DFT results

crystal & symmetry & method & D(E) averaged from about 0.4 eV below to about 0.4 eV above E$_{F}$ [states/eV per atom] \\
\hline
Pt3 Si7 & Im$\bar{3}$m, #229 & DFT-PBEsol & 0.300 \\